Simulation summary

According to mBEEF, ordered HgSe₀.₅S₀.₅ in Cmmm has an energy of mixing from HgS and HgSe in the P42/mnm structure of 2.496 meV/atom.